First-principles data

When Cu2FeGa (P4/mmm, no. 123) is calculated with r²SCAN, the interband imaginary permittivity ε″ at 3 eV is 12 and the interband imaginary permittivity ε″ at 5 eV is 9.0. When Pd3CrS4 (P-43m, no. 215) is calculated with r²SCAN, the interband imaginary permittivity ε″ at 0.5 eV is 9.3, the interband imaginary permittivity ε″ at 0.75 eV is 1.1, the interband imaginary permittivity ε″ at 1 eV is 9.0, the interband imaginary permittivity ε″ at 1.25 eV is 11, the interband imaginary permittivity ε″ at 1.5 eV is 6.3 and the interband imaginary permittivity ε″ at 2 eV is 9.2. We ran r²SCAN on TaV6Mo5 (Cmmm, no. 65) and found that its interband imaginary permittivity ε″ at 3 eV is 23 and its interband imaginary permittivity ε″ at 5 eV is 16. When NiPtTe4 (P2/m) is calculated with r2SCAN+rVV10, the interband imaginary permittivity ε″ at 3 eV is 9.7 and the interband imaginary permittivity ε″ at 5 eV is 5.9. When Sc2PtSi2 (P4/mbm) is calculated with r²SCAN, the interband imaginary permittivity ε″ at 3 eV is 17 and the interband imaginary permittivity ε″ at 5 eV is 9.2. When YPtAl6 (P4/mmm, no. 123) is calculated with r²SCAN, the interband imaginary permittivity ε″ at 0.5 eV is 43, the interband imaginary permittivity ε″ at 0.75 eV is 45, the interband imaginary permittivity ε″ at 1 eV is 40, the interband imaginary permittivity ε″ at 1.25 eV is 34, the interband imaginary permittivity ε″ at 1.5 eV is 29 and the interband imaginary permittivity ε″ at 2 eV is 25. When NbBe2 (Fd-3m) is calculated with r²SCAN, the interband imaginary permittivity ε″ at 0.5 eV is 90, the interband imaginary permittivity ε″ at 0.75 eV is 76, the interband imaginary permittivity ε″ at 1 eV is 90, the interband imaginary permittivity ε″ at 1.25 eV is 32, the interband imaginary permittivity ε″ at 1.5 eV is 31 and the interband imaginary permittivity ε″ at 2 eV is 16. We ran r²SCAN on Ca2CuAg3 (Fmmm, no. 69) and found that its interband imaginary permittivity ε″ at 0.5 eV is 23, its interband imaginary permittivity ε″ at 0.75 eV is 5.8, its interband imaginary permittivity ε″ at 1 eV is 5.2, its interband imaginary permittivity ε″ at 1.25 eV is 24, its interband imaginary permittivity ε″ at 1.5 eV is 16 and its interband imaginary permittivity ε″ at 2 eV is 10.